Calculated properties

Task: estimate the r²SCAN with semicore states result for an In atom (bonded to 5 O at 2.09 to 2.25 Å) in amorphous In-Zn oxide (In:Zn = 5:1) (defect-free, quenched sample 6) (remark: such values missed their lab check, which had only other elements; a learned potential made the glass).
Answer: indium-115 quadrupolar coupling C_Q 262 MHz

Q: What does LAK on r²SCAN geometries give for an In atom (bonded to 6 O at 2.10 to 2.28 Å) in amorphous In-Zn oxide (In:Zn = 2:1) (defect-free, quenched sample 6) (remark: such values missed their lab check, which had only other elements; a learned potential made the glass)?
A: The indium-115 quadrupolar coupling C_Q is 87 MHz.

Q: What does LAK on r²SCAN geometries give for an In atom (bonded to 4 O; to 6 O without the defect; 2.84 Å from the defect) at an O vacancy holding one H (charge -1; as H on metal; the missing O was bonded to 2 In and 1 Ga; nearest metals Ga at 1.6 Å, In at 1.6 Å, In at 2.8 Å, Ga at 3.2 Å and Zn at 3.5 Å) in amorphous oxide with a metal composition of In:Ga:Zn = 2:1:2 (remark: such values missed their lab check, which had only other elements; a learned potential made the glass; it may ionize in a larger cell; metals trap two of the electrons, and in HSE06 such forms are almost never as stable as charge +1)?
A: The indium-115 quadrupolar coupling C_Q is 306 MHz.

Q: What does LAK on r²SCAN geometries give for an In atom (bonded to 5 O at 2.11 to 2.17 Å) in amorphous In-Ga-Zn oxide (In:Ga:Zn = 10:1:1) (defect-free, quenched sample 6) (remark: such values missed their lab check, which had only other elements; a learned potential made the glass)?
A: The indium-115 quadrupolar coupling C_Q is 248 MHz.